Calculated properties

At the hybrid DFT (HSE06) level, SrCdSn (#186) shows a lowest ω_opt(Γ) (< 0 if imaginary) of 67.67 cm^-1. At the hybrid DFT (HSE06) level, Li2TlAsI6 (R-3) shows a lowest ω_opt(Γ) (< 0 if imaginary) of 25.57 cm^-1. According to DFT (LDA), MgCd₂SeTe₂ (#156) has a lowest ω_opt(Γ) (< 0 if imaginary) of 26.42 cm^-1. At the BEEF-vdW level, Heusler TaRu₂Al shows a lowest ω_opt(Γ) (< 0 if imaginary) of 170.0 cm^-1. At the DFT (PBEsol) level, Mn2OsSi (Pmmm) (-1.2% biaxial strain in the (100) plane) (remark: doubtful) shows a lowest ω_opt(Γ) (< 0 if imaginary) of 123.7 cm^-1. At the MACE-MPA-0 (machine-learned potential) level, Ca₂Au₄ZnGaIn₂ (#21) (on the lattice of Ba2Au4ZnGaIn2) shows a lowest ω_opt(Γ) (< 0 if imaginary) of 25.23 cm^-1. At the DFT (PBEsol) level, B3 AlSb (-3.6% biaxial strain in the (001) plane) shows a lowest ω_opt(Γ) (< 0 if imaginary) of 320.9 cm^-1, an average κL at 300 K of 35.51 W m⁻¹ K⁻¹, a phonon thermal conductivity κph in the plane normal to c at 300 K of 33.73 W m⁻¹ K⁻¹ and an average lattice thermal conductivity of the isotopically pure crystal at 300 K of 36.33 W m⁻¹ K⁻¹. Measurements on unstrained AlSb (zincblende, F-43m) find a thermal conductivity of 57 W/(m K) (298 K). According to HSE06+D3, tungstenite (WS₂) (#194) has a lowest ω_opt(Γ) (< 0 if imaginary) of 21.83 cm^-1. At the HISS level, LiHf₂Ti (#123) shows a lowest ω_opt(Γ) (< 0 if imaginary) of 87.83 cm^-1. At the DFT (r2SCAN) level, YPd (#63) (-1.2% uniaxial strain along [010]) shows a lowest ω_opt(Γ) (< 0 if imaginary) of 92.19 cm^-1. According to hybrid DFT (HSE06), Ag₂Cu₂TiTe₄ (#121) (+1.5% biaxial strain in the (001) plane) has a lowest ω_opt(Γ) (< 0 if imaginary) of 44.13 cm^-1. At the DFT (PBEsol) level, Cu₂InAlS₄ (#121) (-1.5% uniaxial strain along [001]) shows a lowest ω_opt(Γ) (< 0 if imaginary) of 69.09 cm^-1. According to HSE12s, MgNi₂Al (#123) has a lowest ω_opt(Γ) (< 0 if imaginary) of 162.9 cm^-1. At the DFT (r2SCAN) level, Zr₂CSn MAX phase shows a lowest ω_opt(Γ) (< 0 if imaginary) of 68.05 cm^-1. According to PET-OMAD-S+D3(BJ) (machine-learned potential), Rb2NaInI4 (P2/m) has a lowest ω_opt(Γ) (< 0 if imaginary) of 18.37 cm^-1. At the DFT (PBEsol) level, Pt₂MgGa (#123) shows a lowest ω_opt(Γ) (< 0 if imaginary) of 65.10 cm^-1, a ρab (phonon-limited, 300 K) of 5.903 μΩ cm, a phonon contribution to the c-axis resistivity at 300 K of 5.445 μΩ cm, a λep of 0.236 and an electronic mean free path ℓ at 300 K of 28.23 nm. At the rev-vdW-DF2 level, Rh₃In (#221) shows a lowest ω_opt(Γ) (< 0 if imaginary) of 121.6 cm^-1. According to DFT (PBEsol), Ga₂SiS (#122) has a lowest ω_opt(Γ) (< 0 if imaginary) of 78.78 cm^-1, an average high-frequency dielectric constant of 12.07 and a static refractive index n(0) averaged over directions of 3.474. According to SevenNet-l3i5 (machine-learned potential), ZnAsS (#31) has a lowest ω_opt(Γ) (< 0 if imaginary) of 34.65 cm^-1. According to DFT (PBEsol), Ga₂N (#166) has a lowest ω_opt(Γ) (< 0 if imaginary) of 42.54 cm^-1. According to PET-MAD-S 1.6 (machine-learned potential), B₃As₂Sb (#115) has a lowest ω_opt(Γ) (< 0 if imaginary) of 94.27 cm^-1. At the r2SCAN+D3(BJ) level, CdAl₂S₄ (#166) shows a lowest ω_opt(Γ) (< 0 if imaginary) of 55.95 cm^-1. At the DFT (PBEsol) level, Pb₅Se₄Te (#12) shows a lowest ω_opt(Γ) (< 0 if imaginary) of 37.30 cm^-1. According to DFT (PBEsol), ZrVAl₂ (#139) has a lowest ω_opt(Γ) (< 0 if imaginary) of 97.89 cm^-1, a ρab (phonon-limited, 300 K) of 22.09 μΩ cm, a phonon contribution to the c-axis resistivity at 300 K of 25.23 μΩ cm, a λep of 0.408 and an electronic mean free path ℓ at 300 K of 6.295 nm. According to hybrid DFT (HSE06), MnFeAl₂ (#123) (+1% biaxial strain in the (100) plane) has a lowest ω_opt(Γ) (< 0 if imaginary) of 151.5 cm^-1. At the HISS+SOC level, InSnSb (#216) (on the lattice of AgSnSb) shows a lowest ω_opt(Γ) (< 0 if imaginary) of 111.1 cm^-1. At the DFT (PBEsol) level, Ba₂CrSbO₆ (#225) shows a lowest ω_opt(Γ) (< 0 if imaginary) of 65.17 cm^-1. According to DFT (r2SCAN), La₂AgAuIn₂Ga₄ (#5) (+0.8% biaxial strain in the (001) plane) has a lowest ω_opt(Γ) (< 0 if imaginary) of 44.22 cm^-1. According to DFT (r2SCAN), SrPdH₆ (#166) has a lowest ω_opt(Γ) (< 0 if imaginary) of 88.82 cm^-1. According to DFT (PBEsol), Cu3S2 (R32) has a lowest ω_opt(Γ) (< 0 if imaginary) of 123.1 cm^-1. At the WC level, Cs₃AgTe (#176) (-1.5% uniaxial strain along [0001]) shows a lowest ω_opt(Γ) (< 0 if imaginary) of 18.73 cm^-1. At the DFT (r2SCAN) level, CsInTe2 (C2) shows a lowest ω_opt(Γ) (< 0 if imaginary) of 18.84 cm^-1, an average high-frequency dielectric constant of 4.181 and a static refractive index n(0) averaged over directions of 2.045.